Computed values

[ωB97M(2)//PBE0-D3(BJ)] gas-phase reaction AlBr3 + H2O → AlBr2(OH) + HBr (remark: not checked against measurements): reaction enthalpy change, ΔH_rxn (298 K) = 17.1 kJ/mol
[r²SCAN on PBEsol geometries] cobalt metal [P6_3/mmc, no. 194], randomly distributed H interstitials, 6.2 per 100 lattice sites, begun with parallel moments (remark: this functional tends to overestimate metals' moments): density of states at the Fermi level = 0.69 states/(eV atom)
[LAK on r²SCAN geometries] non-crystalline In–Ga–Zn oxide with [In]:[Ga]:[Zn] = 3:1:1, H atom (of a hydroxyl; nearest O at 0.973 and 2.11 Å; its O has Zn at 2.01 Å (which has 4 O), In at 2.13 Å (6 O), In at 2.63 Å (5 O)) at interstitial H (charge -1; as a hydroxyl; nearest metals In at 2.5 Å, Zn at 2.7 Å, In at 2.7 Å, In at 2.8 Å and In at 3.1 Å) (remark: such values missed their lab check, which had only other elements; a learned potential made the glass; it may ionize in a larger cell; metals trap two of the electrons, and in HSE06 such forms are almost never as stable as charge +1; includes a lasting rearrangement of the glass): ²H quadrupolar coupling constant (C_Q) = 0.276 MHz, electric-field-gradient (EFG) asymmetry η = 0.10
[DFT-PBEsol] Lu,Nb co-doped antipolar orthorhombic Pbca HfO2 with 12.5% Lu and 12.5% Nb on the cation sites, stress-free, one quasi-random Hf24Lu4Nb4O64 cell (remark: not checked against measurements): shortest lattice parameter of the pseudocubic cell = 4.995 Å, intermediate edge length of the pseudocubic cell = 5.056 Å, largest of the three pseudocubic cell lengths = 5.220 Å
[rev-vdW-DF2] CO adsorbed on Ni/Si-terminated NiSi(111) precovered with 5.2 Si per nm², 1.16 nm² cell: shortest interfacial C–Ni bond, adsorbate C to surface Ni = 1.79 Å, C–O bond length in the adsorbate = 1.15 Å
[transition-state theory on rev-vdW-DF2//r²SCAN+rVV10] Mo (110), bare, reaction [O]* + MoO2Cl2 → Cl* + [O]MoO2Cl* at a full inhibitor layer of butanoic acid (bound by nPrCOOH → C4H7O* + O* + ½ H2; 3.9 per nm²), 1.54 nm² cell, gas at 10 Pa (remark: not checked against measurements; the product can fall back, so it assumes a further step that takes 1 s; with estimated vibrations): log10(net TOF / s⁻¹) at 250 °C, without competing reactions = -0.9, log10(net TOF / s⁻¹) at 400 °C, without competing reactions = -3.9, log10(net TOF / s⁻¹) at 550 °C, without competing reactions = -5.7
[r²SCAN+rVV10] hydroxyl-covered monoclinic ZrO2(-111) with 4.5 bridged OH groups per nm², band of the symmetric Mo-O stretch of O bonded to Mo and Zr (mixed with the skeletal bend at Zr bonded to seven O; one mode per cell) at the reacting site after the step O-H* + MoO2Cl2 → O-MoO2Cl* + HCl, 1.3 nm² cell (remark: the product may have lower forms): bond length averaged over the stretching bonds = 1.757 Å, longitudinal interatomic force constant (Cartesian IFC) of the bond = 33.9 eV/Å², assigned motion's contribution to the vibrational band = 77 %
[r²SCAN+rVV10//rev-vdW-DF2] the reaction Al(CH3CH(CH2)CH3)2* → Al(CH3CH(CH2)CH3)* + CH3CH(CH2)CH3* on Al/Ni-terminated NiAl(110) (remark: the same calculation in rev-vdW-DF2 missed its lab check; the saddle has no imaginary mode on a rigid slab): activation barrier relative to the adsorbed reactant = 0.39 eV
[RPBE//rev-vdW-DF2] CH3N(CH)NH2* → CH3NCH* + NH2* on Ni(111) (remark: not checked against measurements): reaction energy with each species adsorbed separately = -1.19 eV
[hybrid DFT (HSE06)] hydrogen interstitial close to the amorphous HfO2/amorphous SiO2 interface, 0.5 Å into the amorphous SiO2 from interface 2, bonded to 1 O at charge +1, bonded to 1 Si at charge -1 (remark: one site in one model; this method missed its lab check; includes rebonding): mass-weighted displacement ΔQ between charge states +1 and -1 = 15.9 amu^½ Å
[hybrid DFT (HSE06)] wurtzite AlN in which Mg replaces 8.33% of the cations and O replaces 8.33% of the anions, stress-free, one quasi-random Al44Mg4N44O4 cell (remark: the same calculation in r2SCAN+rVV10 missed its lab check): high-frequency relative permittivity ε_∞ perpendicular to c = 4.02, ε_∞,∥ = 4.19
[rev-vdW-DF2] dissociation of adsorbed HCN into adsorbed CH and N on the Al/Co-terminated CoAl(110) surface (remark: not checked against measurements): reaction energy with each species adsorbed separately = 0.00 eV